We ran r2SCAN+rVV10 on the band of the antisymmetric Ge-H stretch of GeH3 bonded to Ge (one mode per cell) at the reacting site before the step GeH3* → GeH* + H2(g) (at two bonded surface atoms (Ge-GeH3 and Ge-H)) on H-terminated Si(110) (apart from the reaction site) (1.3 nm² cell) and found that its average interatomic distance in the bonds that stretch is 1.532 angstrom and its axial component of the bond's Cartesian interatomic force constant is 15.6 eV/Å².

We ran PBEsol at r2SCAN's lattice on C on Si's site next to O on C's site in 4H-SiC (space group P63mc) (4H polytype, charge +2, Cs symmetry, local vibrational mode: the highest of 2) and found that its ν<sub>harm</sub> is 1032 1/cm.